DFT results

Compound & Symmetry & Case & Functional & Remark & Result \\
\hline
AlSb (F-43m) with Zn replacing 3.12% of the Al atoms (5.4×10²⁰ cm⁻³) & - & neutral dopant repeated periodically, cell clamped at the dopant-free r2SCAN+rVV10 lattice, SO coupling ignored & LAK on r²SCAN geometries & not checked against measurements & dopant scattering potential for holes (rms matrix element times cell volume, between states 0.51 Å⁻¹ apart and 0.21 eV from the band edge) 69 eV Å³ \\
polar orthorhombic (Pca21) Hf0.5Zr0.5O2 with Zn on 3.12% of the cation sites and W on 3.12% of the cation sites & - & stress-free, one quasi-random Hf15Zr15ZnWO64 cell, uniform polarization reversal through the tetragonal structure & r²SCAN+rVV10 & this method missed its lab check; the tetragonal structure is no minimum here, so the path may pass by others; real films switch at far lower fields & intrinsic coercive field from the path's steepest slope (forward) 12.8 MV/cm; intrinsic coercive field from the path's steepest slope (backward) 12.5 MV/cm \\
ligand dissociation over Al-terminated NiAl(100) (*Ni(CH₃CH(CH₃)NC(CH₃)NC(CH₃)CH₃) → *Ni + *CH₃CH(CH₃)NC(CH₃)NC(CH₃)CH₃) & - & - & r²SCAN+rVV10//rev-vdW-DF2 & the same calculation in rev-vdW-DF2 missed its lab check; an earlier saddle may be higher & activation barrier from the adsorbed reactant 1.27 eV \\
H-terminated Si(111) & - & neutral N atom on Si's site, 1.15 nm² supercell & RPBE//r²SCAN+rVV10 & r2SCAN+rVV10 missed its lab check; includes a rearrangement of the surface & segregation energy from the eighth atomic layer to the top atomic layer (negative if favourable) -1.01 eV; segregation energy from the eighth atomic layer to the second atomic layer (negative if favourable) -0.58 eV; segregation energy from the eighth atomic layer to the third atomic layer (negative if favourable) -0.35 eV; segregation energy from the eighth atomic layer to the fourth atomic layer (negative if favourable) -0.13 eV \\
Si₂H₆ adsorbed on the Si-terminated (111) face of NiSi₂ after preadsorption of 7.8 CO species per nm² & - & supercell area of 1.15 nm² & rev-vdW-DF2 & the surface itself rearranges; the layer rearranges into a lower form than its reference; the layer has a lower arrangement that the search missed; the layer is metastable & longest Si-H bond length within the adsorbate 1.50 Å; Si-Si bond length within the adsorbate 2.35 Å \\
AlN (aluminium nitride) & F-43m, no. 216 & (111) face, relaxed 1×1 slab with Al and N terminations, thickness 20.2 Å, interlayer spacing at the cut 1.89 Å, Al-terminated side, N at a depth of 0.62 Å from the outermost atom & r2SCAN & may depend on the slab's thickness & outward displacement from the bulk site 0.01 Å; lateral displacement from the bulk site 0.00 Å; Bader charge -2.55 e; shortest N-Al distance 1.888 Å; atomic magnetic moment 0.03 μB \\
initially bare β-Si3N4(10-10), then modified (2 N replaced by 3 O: 0.8 per nm²) & - & recoil ejection of Si from the surface, kick along the outward normal to the Si atom, which has 3 Si-N and 1 Si-O bonds to the surface and lies 2.20 Å below the highest atom, 1.32 nm² cell at 0 K & HSE06 on r²SCAN geometries & not checked against measurements & frozen-atom removal energy (to take neutral Si far away with every atom frozen) 17.43 eV \\
rhombohedral barium metatitanate & R3m, no. 160 & Nb(Ba) center, atoms exchanged with reservoirs of the pure elements & HSE06 & a hybrid suits this metal reservoir poorly; not checked against measurements & formation energy with Fermi level in mid gap 1.29 eV; most stable charge with Fermi level in mid gap 3 e; formation energy with Fermi level at valence band top (charge +3) -4.95 eV; formation energy with Fermi level at valence band top (charge +2) -2.40 eV; formation energy with Fermi level at valence band top (charge +1) 1.18 eV \\
elementary step H₂* + I* → HI* + H* on Mo₅Si₃(110) with Si termination & - & - & harmonic transition-state theory on optB88-vdW//rev-vdW-DF2 & the same calculation in rev-vdW-DF2 missed its lab check on barriers & log10 of the forward rate constant in s⁻¹ (200 °C, per site at unit coverages) -5.2; log10 of the forward rate constant in s⁻¹ (300 °C, per site at unit coverages) -2.6; log10 of the forward rate constant in s⁻¹ (400 °C, per site at unit coverages) -0.8; log10 of the backward rate constant in s⁻¹ (300 °C, per site at unit coverages) 9.9 \\
interstitial O in non-crystalline In-Ga oxide of metal ratio In:Ga = 2:1 & - & avg. over sites & HSE06 & a learned potential made the glass; not checked against measurements; it may sooner change its charge at most sites; a lower hop is often missed & lowest single-hop barrier (charge 0, the O-O bond passes to another pair of O) 1.39 eV \\
free-standing (100) slab of antipolar orthorhombic (Pbca) ZrO₂ with 2 cation layers & - & orientation given in the axes of a 10.1 × 5.3 × 5.1 Å cell, both faces clean & r²SCAN+rVV10 & not checked against measurements; it may have no barrier to the lower form; only metastable & surface energy (mean of both faces) 1.9 J/m²; energy relative to the bulk monoclinic (P21/c) phase 1647.9 meV per cation; energy above the lowest structure found for this film 314 meV per cation; magnitude of the difference between its faces' vacuum levels 0.00 eV \\
zinc-blende InP & F-43m & interstitial In, in its lowest form at each charge & HSE06 & - & isotropic principal value of the elastic dipole (positive if it expands the crystal) (charge +2, Fermi level at the valence band top) 13.8 eV \\
gas-phase reaction Pt(PF3)2 → Pt(PF3) + PF3 & - & - & a collision-limit estimate on r²SCAN-D4//PBE0-D3(BJ) & not checked against measurements & log10 of an upper bound on the high-pressure rate constant in s⁻¹ (200 °C) -3.9; log10 of an upper bound on the high-pressure rate constant in s⁻¹ (300 °C) -0.1 \\
gas-phase reaction Zr(OMe)4(NH3) → Zr(OMe)4 + NH3 & - & - & ωB97M-V//PBE0-D3(BJ) & not checked against measurements & Gibbs energy of reaction at 298 K and 1 bar 16 kJ/mol; Gibbs energy of reaction at 500 K and 1 bar -10 kJ/mol; Gibbs energy of reaction at 700 K and 1 bar -34 kJ/mol \\
Mo & Im-3m & solute Ga on the (110) surface, unreconstructed, with the step along [1-11], on the vicinal (5 4 -1) surface with terraces 11.5 Å wide, one Ga per 8.1 Å of step, with Ga in place of a step-edge Mo atom & PBEsol & - & height above the unrelaxed step edge -0.05 Å; offset from the unrelaxed step edge towards the lower terrace -0.05 Å; shortest Ga-Mo distance 2.69 Å \\
gas-phase dissociative ionization e⁻ + InCl2(hfac) → InCl(hfac)⁺ + Cl + 2 e⁻ & - & hfac: hexafluoroacetylacetonato & ωB97M-V//ωB97X-D3(BJ) & not checked against measurements & thermochemical threshold energy at 0 K 11.57 eV \\
wurtzite ZnO & P63mc & Pd on Zn's site, charge 0, spin 1, about Cs symmetry & DD-PBE0 on HSE06 geometries & - & net spin on all the O atoms 0.57 electrons; net spin on all the Pd atoms 1.40 electrons; net spin on all the Zn atoms 0.03 electrons \\
a-Ga-Zn-O (cation ratio Ga:Zn = 1:2) & - & O atom (neighbours Ga at 1.77 Å (which has 3 O), Zn at 1.98 Å (4 O), Zn at 2.04 Å (4 O); 3.35 Å from the defect) at an O vacancy (charge +2; the missing O was bonded to 1 Ga and 2 Zn; nearest metals Zn at 1.7 Å, Ga at 2.6 Å, Zn at 3.1 Å, Zn at 3.2 Å and Ga at 3.3 Å), broadened by 1 eV, energy scale aligned to the experimental peak of ZnO & r²SCAN with a full core hole & such values missed their lab check; a learned potential made the glass & peak energy of the O K-edge absorption (5th of 5 peaks) 545.5 eV \\
NV$_{2}$ & P$\bar{3}$1m & gold replacing nitrogen, lowest-energy inequivalent site & optB86b-vdW on r²SCAN geometries & not checked against measurements & solution energy (against bulk Au and N2) 8.02 eV \\
ZrSiO₄ (zirconium(IV) silicate) & I4₁/amd, no. 141 & P(Si) center, charge -1, atom: P with 3 O at 1.56 to 1.59 Å and 1 Si at 2.32 Å, part of the defect & r²SCAN ΔSCF & such values missed their lab check, which had only other elements & core-level P 2p binding-energy shift (relative to P on Si's site at charge +1) -2.66 eV; initial-state part of the P 2p shift (relative to P on Si's site at charge +1) -2.31 eV; final-state (screening) part of the P 2p shift (relative to P on Si's site at charge +1) -0.35 eV \\
non-crystalline In–Ga–Zn oxide with [In]:[Ga]:[Zn] = 3:2:1 & - & O atom (bonded to 3 In; to 2 In and 1 Ga without the defect; 2.27 Å from the defect) at an O vacancy (charge 0; the missing O was bonded to 2 In and 2 Ga; nearest metals Ga at 1.7 Å, Ga at 1.8 Å, In at 2.0 Å, In at 2.4 Å and In at 3.5 Å) & r2SCAN & not checked against measurements; a learned potential made the glass; includes a lasting rearrangement of the glass; with the core hole its sign may differ & initial-state O 1s binding-energy shift (relative to its element's mean in the defect-free film) -0.20 eV; initial-state O 1s binding-energy shift (relative to the same atom without the defect) 0.72 eV \\
a-Ga-Zn-O (cation ratio Ga:Zn = 5:1) & - & O atom (bonded to 3 Ga; 3.58 Å from the defect) at interstitial H (charge +1; as a hydroxyl; nearest metals Ga at 2.5 Å, Ga at 2.6 Å, Ga at 2.6 Å, Ga at 2.7 Å and Ga at 3.3 Å) & r2SCAN & not checked against measurements; a learned potential made the glass; includes a lasting rearrangement of the glass; without the cell's charged background, about 0.2 eV higher per unit of positive charge; with the core hole its sign may differ & initial-state O 1s binding-energy shift (relative to its element's mean in the defect-free film) 0.00 eV; initial-state O 1s binding-energy shift (relative to the same atom without the defect) 0.03 eV \\
ferroelectric orthorhombic hafnium(IV) oxide & - & Y(Hf)–Vac(O), net charge 0, electron spin 1/2, host O site with 3 bonds to Hf averaging 2.10 Å, symmetry close to C1 & DD-PBE0 on HSE06 geometries & the electron may be partly the host's own & net spin on all the Hf atoms 0.44 electrons; net spin on all the O atoms 0.36 electrons; net spin on all the Y atoms 0.20 electrons \\
Ga₂O₃ in the amorphous state & - & O atom (bonded to 3 Ga; 2.66 Å from the defect) at an O vacancy with one H 2.1 Å away (charge -1; as H on metal; the missing O was bonded to 3 Ga; the metals nearest to the vacant site are Ga at 1.4 Å, Ga at 1.6 Å, Ga at 2.2 Å, Ga at 3.2 Å and Ga at 3.6 Å) & LAK on r²SCAN geometries & such values missed their lab check; a learned potential made the glass; metals trap two of the electrons & quadrupole coupling C_Q of ¹⁷O 4.92 MHz \\
amorphous InGaZnO₄ with 6.9 OH groups/nm² & - & Hf atom (bonded to 4 N, and to O of the surface) of intact adsorbed Hf(NEtMe)4, surface coverage 0.43 nm⁻² & r²SCAN ΔSCF on r²SCAN+rVV10 geometries & not checked against measurements; one small patch, and a learned potential made the glass; the surface is metastable, as it has a lower form; at best metastable, as a reacted form is lower; less sure for a transition metal in a compound & core-level Hf 4f7/2 binding-energy shift (relative to Hf bonded to 4 N in gaseous Hf(NEtMe)4) 0.07 eV; initial-state part of the Hf 4f7/2 shift (relative to Hf bonded to 4 N in gaseous Hf(NEtMe)4) 0.87 eV; final-state (screening) part of the Hf 4f7/2 shift (relative to Hf bonded to 4 N in gaseous Hf(NEtMe)4) -0.80 eV \\
F diffusion along the [1-210] symmetric tilt boundary with a (10-11) boundary plane in hcp Ru & - & - & PBEsol & the same calculation in r2SCAN missed its lab check & activation energy including any defect formation (along [1-210]) 1.23 eV; activation energy including any defect formation (along [10-1-2]) 2.50 eV; activation energy in the easiest direction minus the bulk's -0.70 eV; activation energy in the easiest direction minus the bulk's, plus the segregation energy -1.42 eV \\
non-crystalline In–Ga–Zn oxide with [In]:[Ga]:[Zn] = 1:3:6 & - & Ga atom (bonded to 4 O; 3.49 Å from the defect) at an O vacancy holding one H (charge +1; as H on metal; the missing O was bonded to 2 Ga and 2 Zn; nearest metals Zn at 1.8 Å, Ga at 1.9 Å, Ga at 2.4 Å, Zn at 2.4 Å and Ga at 3.5 Å) & r2SCAN & not checked against measurements; a learned potential made the glass; without the cell's charged background, about 0.2 eV higher per unit of positive charge; with the core hole its sign may differ & initial-state Ga 1s binding-energy shift (relative to its element's mean in the defect-free film) 0.18 eV; initial-state Ga 1s binding-energy shift (relative to the same atom without the defect) 0.02 eV \\
clean Cu(100) + 7.9 Cl/nm² & - & recoil ejection of CuCl from the surface, whole CuCl group kicked away from the surface along its normal, ligands shared with neighbours included, 8 Cu-Cu, 1 Cu-Cl and 3 Cl-Cu surface bonds, Cu 1.66 Å below the topmost atom, 1.01 nm² slab cell at 0 K, single trajectory, 6.533 eV recoil & r²SCAN molecular dynamics & - & kinetic energy of the CuCl along the normal (at 129.41 fs) 2.34 eV; kinetic energy of the CuCl along the normal (at 154.88 fs) 1.86 eV; kinetic energy of the CuCl along the normal (at 179.69 fs) 1.44 eV; kinetic energy of the CuCl along the normal (at 212.71 fs) 0.92 eV; kinetic energy of the CuCl along the normal (at 257.17 fs) 0.66 eV \\
ordered In₀.₅Al₀.₅P & P-4m2, no. 115 & Na(Al) center & HSE06 & - & distance from the Na atom to its nearest neighbour, P (charge -1) 2.64 Å; displacement of the Na atom from the lattice site (charge -1) 0.23 Å; distance from the Na atom to its nearest neighbour, P (charge -2) 2.62 Å; displacement of the Na atom from the lattice site (charge -2) 0.02 Å \\
Ta(NMe2)5 adsorbed on bare NiSi(010), in the setting Pnma, whose b is the shortest axis & - & coverage 0.44 per nm², reacted: split into TaC8H24N4 (on Ni and Si) and C2H6N (on Ni and Si), 1 Ta-N bond opened & vdW-DF2 & not checked against measurements; the product may have another structure in this method; the thin slab distorts; the surface is metastable, as it has a lower form; other products may be lower & reactive adsorption energy from the gas (negative if exothermic) -0.81 eV \\
polar Pca2₁ phase of ZrO₂ with 12.5 cat.% Sc and compensating vacancies on 3.12% of O sites & - & (001) film, εxx = εyy = -2%, single SQS cell (Zr₂₈Sc₄O₆₂) & r²SCAN+rVV10 & not checked against measurements; the polar phase is strongly distorted & computed band gap (counting any defect levels) 4.1 eV \\
Sc dissolved interstitially in amorphous silicon nitride SiN:H with 20% H & - & cell average, taking the minimum-energy configuration from each cell & r²SCAN+rVV10 on r²SCAN geometries & not checked against measurements; the glass is a bond-switching model; the guest binds to a flaw of the glass in some cells & transition level above valence band (+3/+1) 0.76 eV; transition level above valence band (+1/0) 3.00 eV \\